DFT results

GaAl7N8 (Cm), Ta on Ga's site, an ordered alloy by r2SCAN (remark: the spin is unsure) → number of unpaired electrons in the +2 charge state 0.0, number of unpaired electrons in the +1 charge state 1, number of unpaired electrons in the 0 charge state 2, number of unpaired electrons in the -1 charge state 3, μ_Ta in the PAW sphere at defect charge state q = +1 0.63 Bohr magnetons, μ_Ta in the PAW sphere at defect charge state q = 0 1.18 Bohr magnetons
the reaction CHCHCHC* → CCHCHC* + H* on Mo(110) by rev-vdW-DF2 (remark: this method missed its lab check) → ETS − EIS, with the adsorbed reactant as initial state 0.65 eV